amorphous SiO2 surface at a coverage of 4.1 OH per nm², surface O atom (bonded to H and Si, and to Al of the adsorbate; donating an H bond to O; 0.1 Å below the adsorbate-free surface's top heavy atom) beside intact adsorbed AlMe3, coverage 0.69 per nm² / r2SCAN+rVV10 (remark: one small patch, and a learned potential made the glass; the surface is metastable, as it has a lower form; at best metastable, as a reacted form is lower) / bond length O-H 1.01 Å / bond length O-Si 1.63 Å / bond length O-Al (to the adsorbate) 1.99 Å / hydrogen-bond length from H to its acceptor (donated to O) 1.55 Å